First-principles data

Within r²SCAN, a (111)-oriented surface of FeTcTi2 (P4/mmm) is found to have an E_vac − E_F of 4.56 eV. Within r²SCAN, Mo2Al3B2 (Cmmm) is found to have a total magnetic moment per atom of 0.00 Bohr magnetons per atom. Within the study of doping limits (r²SCAN+rVV10, against HSE06's band edges), InScSe6Si2 (R3) is found to have a p-type dopability limit above the valence band edge of 0.69 eV, an n-type doping limit (E_CBM − E_F) of 0.11 eV and a max(n-type doping limit below CBM, p-type doping limit above VBM) of 0.69 eV. Within HSE, Ba2O5Sc2 (P4/mbm) is found to have a calculated smallest direct gap of 4.00 eV and a calculated band gap including spin-orbit coupling of 4.00 eV.